compound  space group  system  method  remark  result
MgSc3Pd2  -  (110) film, about 12 Å thick  HSE06  -  density of states within about 0.2 eV of the Fermi level 0.628 states/eV per atom
Ca2Rh3CuSb4  P-4m2, no. 115  neutral Sb vacancy (site 2 of 3), 30 atoms per supercell  r²SCAN  -  mean outward shift of the defect site's first shell of neighbours -0.031 Å; largest shift of a host atom 0.150 Å
RbCdIrCl6  P312  (11-20) surface, 9.8 Å film  LDA  doubtful: it includes the strain energy of another functional's geometry  surface energy 0.50 J/m2
ordered In0.6Ga0.4As0.4Sb0.6  I-4m2, no. 119  (100)-oriented surface, 6.6 Å slab  HISS  -  computed band gap 0.46 eV
trigonal barium silicide  P-3m1, no. 164  -  WC  -  density of states within about 0.4 eV of the Fermi level 0.357 states/eV per atom
Ca2Rh3Zn  R-3m, no. 166  Ga replacing Zn, 1 out of 4  r2SCAN+SOC  -  density of states within about 0.4 eV of the Fermi level 0.733 states/eV per atom
Mg2ZnBN3  P63/mmc  -  MACE-MPA-0 (machine-learned potential)  -  shear modulus (Hill average) 43.63 GPa; Young's modulus (Hill average) 114.1 GPa; elastic constant C11 153.5 GPa; elastic constant C12 76.69 GPa; elastic constant C13 50.51 GPa; elastic constant C33 232.1 GPa
ZrFe2Sn  Fm-3m, no. 225  -  B1WC  -  onset of strong absorption (10 per μm) 1.852 eV; reflectance at 589 nm 51.95 %; refractive index at 589 nm 5.896; extinction coefficient at 589 nm 1.236; refractive index at 193 nm 1.509; extinction coefficient at 193 nm 2.563
SrCuSi3  I4mm, no. 107  neutral Si vacancy (4-fold site), 25-atom supercell, referenced to the pure elements  PBEsol  -  formation energy 1.09 eV
Ca3Pd4Sn2  C2/m, no. 12  (010)-oriented surface, 6.8 Å slab  HSE06  doubtful  density of states within about 0.2 eV of the Fermi level 0.502 states/eV per atom
Ti2SiAsTe2  P-4m2, no. 115  2D form, 1L  LDA  -  cleavage energy 0.30 J/m2
Cu3TaNbO8  P1  -  PBEsol  not the ground state  computed band gap 0.00 eV